DFT results

Q: What does HSE give for an O atom (bonded to 1 W at 1.82 Å, 1 Ga at 1.94 Å and 1 In at 2.40 Å; bonded to the added W; 2.5 Å into the amorphous InGaZnO4 from the interface) at W on Ga's site with added F (charge +2; at the interface) in a stack of a-Al2O3/a-InGaZnO4 stack (remark: one small model of the interface; includes a wider rearrangement of the stack; atoms move off their sites)?
A: The O IAO charge (ground state) is -0.69 e.

Task: estimate the HSE06 on HSE06+D3(BJ) geometries result for an O atom (bonded to 3 Hf at 1.97 to 2.07 Å; 2.5 Å from the defect's centre; 6.5 Å into the amorphous HfO2 from the other interface) at an O vacancy (charge 0; 5.1 Å into the amorphous HfO2 from the interface) in a stack of amorphous HfO2 on single-layer MoS2 (remark: one small model of the interface).
Answer: O IAO charge (ground state) -0.71 e